- Rh-Co compound Rh2Co [P-3m1, #164], (10-10)-oriented surface, t_film = 6.8 Å: r²SCAN nearest-neighbor distance averaged over all atoms 2.505 angstrom, vertical distance between the film's topmost and bottommost nuclei 5.958 angstrom, separation of the closest pair of atoms 2.343 angstrom
- Mg-Pt-Pd compound MgPtPd4 [Cmmm, #65], (100)-oriented surface, t_film = 3.9 Å: HISS (remark: doubtful: it includes the strain energy of another functional's geometry) specific surface energy 1.53 J m-2
- ruthenium iridium oxide Ru2IrO6 [P-3m1, #164]: r²SCAN DOS near EF (about ±0.2 eV) 0.342 states/eV per atom
- lanthanum nickel phosphide La2Ni3P4 [P-4m2, #115], neutral P vacancy (VP) (3-fold site), simulation box of 36 atoms: r²SCAN+rVV10 DOS near EF (about ±0.4 eV) 0.418 states/eV per atom
- Ta-Mn-Ir compound TaMnIr2 [P4/mmm, #123], Nb atom occupying a Ta lattice site (NbTa), 1 in every 8 substituted: PBEsol ΔE_sub 0.23 eV
- post-perovskite ZnNaF3 [Cmcm, #63], neutral Na vacancy (VNa), 30-atom supercell, referenced to the pure elements: PBEsol (remark: doubtful) formation energy E_f 5.44 eV
- ScCoBN [P4/nmm], (100) surface, 6.6 Å film: r²SCAN nearest-neighbor distance averaged over all atoms 1.769 angstrom, vertical distance between the film's topmost and bottommost nuclei 5.130 angstrom, separation of the closest pair of atoms 1.419 angstrom
- Cu2MgGeSe4 [I-42m, #121]: PBEsol elastic stiffness constant C44 31.61 GPa, Hill-averaged Poisson ratio 0.341, longitudinal wave speed cL in a polycrystal 4.342 km/s, polycrystalline shear wave velocity 2.132 km/s, θD^el 253.3 K
- (110)-oriented AuGeP2 surface [I-42d, #122], t_film = 7.8 Å: PET-OMat-S (machine-learned potential) specific surface energy 0.53 J m-2
- nickel tin antimonide NiSnSb2 [P3m1, #156], (11-20)-oriented surface, t_film = 6.1 Å: mBEEF (remark: doubtful: it includes the strain energy of another functional's geometry) specific surface energy 0.31 J m-2
- HgZn5Te6 [R3], Sb substituting for Te (site 2 of 4), 1 in 12: EV93 (remark: doubtful) calculated largest spacing between adjacent energy levels near the Fermi level 1.211 eV
- Rh3Co7 [P-6m2]: PBEsol+DMFT maximum long-time d-shell magnetic moment in the paramagnetic phase 0.846 μB, largest instantaneous d-shell magnetic moment 1.665 μB
- calcium mercury iodide CaHgI2 [R-3m, #166], (11-20)-oriented surface, t_film = 15.4 Å: HSE06 calculated smallest direct gap 3.971 eV
- yttrium iridium silicide Y2IrSi [Amm2, #38], (010)-oriented surface, t_film = 6.2 Å: r²SCAN work function 3.65 eV
- Ni-Ag-Cu compound NiAg2Cu4 [I4mm, #107], neutral Cu on the Ni site (CuNi), 35-atom supercell, referenced to the pure elements: r²SCAN+rVV10 (remark: doubtful: it includes the strain energy of another functional's geometry) formation energy E_f -0.16 eV
- V3B2 [P4/mbm], (101) surface, 9.2 Å film: PBEsol work function 3.95 eV